Computed values

At the GFN1-xTB (tight binding) level, rock-salt AgCl (Fm-3m) (+0.8% uniaxial strain along [111]) shows an energy relative to the unstrained cell of 0.023 meV/atom and a uniaxial stress, positive in tension of 0.059 GPa.